{"compound": "WCl4", "space_group": "C2/m", "system": "neutral v_Cl (site 2 of 3), calculated in a cell of 40 atoms", "method": "r2SCAN+rVV10", "average outward movement of the atoms coordinating the defect site [angstrom]": 0.206, "largest atomic shift in the host crystal [angstrom]": 0.456}
{"compound": "Y4Ni3Bi8", "space_group": "P-4m2", "system": "neutral Bi_Ni (site 3 of 3), calculated in a cell of 30 atoms", "method": "r²SCAN", "average outward movement of the atoms coordinating the defect site [angstrom]": 0.433, "largest atomic shift in the host crystal [angstrom]": 0.474}
{"compound": "HfV8W3", "space_group": "P3m1", "system": "neutral Va_W (next to 3 Hf, 12 V and 1 W), calculated in a cell of 36 atoms", "method": "r²SCAN", "average outward movement of the atoms coordinating the defect site [angstrom]": 0.034, "largest atomic shift in the host crystal [angstrom]": 0.118}
{"compound": "PdAl3", "space_group": "Pnma", "system": "neutral v_Al (site 1 of 2), calculated in a cell of 32 atoms", "method": "r²SCAN", "average outward movement of the atoms coordinating the defect site [angstrom]": -0.014, "largest atomic shift in the host crystal [angstrom]": 0.150}
{"compound": "Ca4Pd2Au", "space_group": "R-3m", "system": "neutral v_Pd, calculated in a cell of 28 atoms", "method": "r²SCAN", "average outward movement of the atoms coordinating the defect site [angstrom]": 0.081, "largest atomic shift in the host crystal [angstrom]": 0.219}
{"compound": "BaSrAu4", "space_group": "P6/mmm", "system": "neutral v_Sr, calculated in a cell of 24 atoms", "method": "r²SCAN", "average outward movement of the atoms coordinating the defect site [angstrom]": -0.005, "largest atomic shift in the host crystal [angstrom]": 0.090}
{"compound": "In5GaSe6", "space_group": "P3m1", "system": "neutral Ga-on-In antisite (site 4 of 5), 36-atom cell", "method": "r2SCAN+D3(BJ)", "average outward movement of the atoms coordinating the defect site [angstrom]": -0.153, "largest atomic shift in the host crystal [angstrom]": 0.179}
{"compound": "ZnTiN2", "space_group": "I-42d", "system": "neutral Zn_N, calculated in a cell of 40 atoms", "method": "r²SCAN", "average outward movement of the atoms coordinating the defect site [angstrom]": 0.294, "largest atomic shift in the host crystal [angstrom]": 0.581}
{"compound": "Mg3Rh2PdIn3", "space_group": "P-62m", "system": "neutral Mg-on-In antisite, 27-atom cell", "method": "r²SCAN", "average outward movement of the atoms coordinating the defect site [angstrom]": -0.004, "largest atomic shift in the host crystal [angstrom]": 0.033}
{"compound": "MgZn7O8", "space_group": "Cm", "system": "neutral Zn vacancy (site 1 of 7), 32-atom cell", "method": "r²SCAN", "average outward movement of the atoms coordinating the defect site [angstrom]": 0.177, "largest atomic shift in the host crystal [angstrom]": 0.231}
{"compound": "Ga5AlN5As", "space_group": "P3m1", "system": "neutral v_As, calculated in a cell of 48 atoms", "method": "PBEsol", "average outward movement of the atoms coordinating the defect site [angstrom]": -0.336, "largest atomic shift in the host crystal [angstrom]": 0.405}
{"compound": "MnCo2Ge", "space_group": "P4/mmm", "system": "neutral Co_Ge, calculated in a cell of 32 atoms", "method": "r²SCAN", "average outward movement of the atoms coordinating the defect site [angstrom]": -0.018, "largest atomic shift in the host crystal [angstrom]": 0.042}
{"compound": "RhPd8", "space_group": "I4/mmm", "system": "neutral Pd vacancy (next to 11 Pd and 1 Rh), 27-atom cell", "method": "r²SCAN", "average outward movement of the atoms coordinating the defect site [angstrom]": -0.046, "largest atomic shift in the host crystal [angstrom]": 0.069}
{"compound": "Sc2Ru3Co", "space_group": "R-3m", "system": "neutral v_Co, calculated in a cell of 24 atoms", "method": "r²SCAN", "average outward movement of the atoms coordinating the defect site [angstrom]": -0.034, "largest atomic shift in the host crystal [angstrom]": 0.036}
{"compound": "Ti2Rh5Si", "space_group": "Pbam", "system": "neutral Si-on-Rh antisite (next to 6 Rh, 2 Si and 4 Ti), 32-atom cell", "method": "r²SCAN", "average outward movement of the atoms coordinating the defect site [angstrom]": -0.016, "largest atomic shift in the host crystal [angstrom]": 0.171}
{"compound": "LaCoGa6", "space_group": "P4/mmm", "system": "neutral v_Ga (next to 2 Co and 3 Ga), calculated in a cell of 32 atoms", "method": "r²SCAN", "average outward movement of the atoms coordinating the defect site [angstrom]": -0.156, "largest atomic shift in the host crystal [angstrom]": 0.569}